At the PBEsol on r2SCAN geometries level, F on O's site (2.4 Å into the orthorhombic Hf0.5Zr0.5O2 from the electrode's outer plane that the polarization points towards; nearest its centre are F at 0.0 Å, Zr at 2.1 Å and Zr at 2.1 Å) in a stack of orthorhombic Hf0.5Zr0.5O2 between W(001) electrodes with 6.0 more O per nm² (remark: atoms' shifts narrowly missed their lab check; one small model of the interface; the stack has a lower, rebuilt form) shows a defect-induced Zr 3d BE shift without final-state effects (one atom 2.1 Å from the defect center, lower signed value of the 2 site types there) of 0.11 eV, an initial-state Zr 3d core-level shift (CLS) in binding energy due to the defect for a single atom at 2.1 Å from its centre (higher in value of 2 inequivalent sites there) of 0.24 eV, an initial-state O 1s BE with the defect minus that without it, for one atom 2.4 Å from the defect center of 0.25 eV, an initial-state O 1s BE with the defect minus that without it, for one atom 2.6 Å from the defect center of 0.00 eV, an initial-state ΔBE(O 1s) due to the defect (single atom, 3rd highest ΔBE of 3 site types 2.7 Å from defect center) of -0.08 eV and a defect-induced O 1s XPS binding energy shift in the initial-state approximation for an atom located 2.7 Å from the center of the defect, ranked 2nd of the 3 types there in descending order of value of 0.05 eV.